DFT results

crystal; space group; system; functional; M_tot(host cell + one B atom) − M_tot(host cell) [μB]
Ti4GeN2; Cmcm; interstitial B; r2SCAN; 0.00
Hf11N12; No. 2; interstitial B; r2SCAN; 0.00